DFT results

Formula, Space group, System, Method, Result
Ga₆Ni₂Co, #164, -, r²SCAN, ΔHf -0.24 eV/atom
Al₄Cu₃AgLa₂, #115, "neutral Cu on the Al site (CuAl) (site 3 of 3), 30-atom simulation cell", HSE, DOS within ~0.4 eV of EF 0.506 states/eV per atom